First-principles data

1. lone Ge ad-atom directly on MgO(100), with no layer in between: r²SCAN+rVV10 shortest distance to an O atom at the transition state of the lowest-barrier hop 2.19 angstrom, transition-state height above the clean surface's topmost atom, for the lowest-barrier hop 1.89 angstrom, Bader charge in the transition state (TS) of the easiest hop -0.20 e, adatom spin moment magnitude (Hirshfeld) at the lowest-barrier hopping saddle point 0.00 μ_B
2. single Na adatom on TiN(111) with 1 ML of O occupying the sites of the next N layer: r²SCAN+rVV10 (remark: an idealized termination) shortest distance to an O atom at the most stable adsorption site 2.32 angstrom, height h at the preferred adsorption site, above the top atom of the clean surface 1.65 angstrom, net Bader charge at the lowest-energy adsorption site 0.92 e, adatom local spin magnetic moment, magnitude, by Hirshfeld analysis at the energetically most favourable site 0.00 μ_B